When strontium aluminum phosphide (SrAl<sub>2</sub>P<sub>2</sub>) in R-3m is calculated with r2SCAN+SOC, the m<sub>e</sub>* is 0.36 m0. When SnSi9 in R3m is calculated with HSEsol (remark: doubtful: the gap is so narrow that the bands may be inverted), the m<sub>e</sub>* is 0.27 m0. We ran BLYP on rock-salt barium monotelluride in Fm-3m (at p = 2 GPa) and found that its m<sub>e</sub>* is 0.35 m0. We ran vdW-DF2 on KTlH2F4 in I422 and found that its m<sub>e</sub>* is 0.95 m0.